Simulation summary

| compound | symmetry | system | method | result |
|---|---|---|---|---|
| Cu3K3P2 | R-3m, rhombohedral | - | r2SCAN | percentage lattice strain Δa/a at 1% volume dilatation 0.41; linear strain along c (%) per 1% increase in volume 0.19 |
| AgSc(SeO4)2 | C2/m | electrons | r2SCAN + SOC | Seebeck coefficient at 900 K and a carrier concentration of 1e+18 cm⁻³ -659 uV/K; Seebeck coefficient at 900 K and a carrier concentration of 1e+19 cm⁻³ -462 uV/K; Seebeck coefficient at 900 K and a carrier concentration of 1e+20 cm⁻³ -272 uV/K; Seebeck coefficient at 900 K and a carrier concentration of 1e+21 cm⁻³ -110 uV/K |
| SnZn2SiP4 | I-4, tetragonal | - | r2SCAN | high-frequency dielectric constant 9.99; ionic dielectric constant 2.13; refr. index 3.16; refractive index anisotropy (Δn) 0.011; optical reflectivity at photon energies below Eg 0.270; optical polarizability 29.6 Å³ per formula unit |
| NH4In(C2O4)2·2H2O | P6222, hexagonal | - | r2SCAN and r2SCAN+rVV10 | high-frequency dielectric constant 2.30; refr. index 1.52; refractive index anisotropy (Δn) 0.041; optical reflectivity at photon energies below Eg 0.042; optical polarizability 19.0 Å³ per formula unit; wavenumber of the highest-lying longitudinal polar phonon 3640 cm^-1 |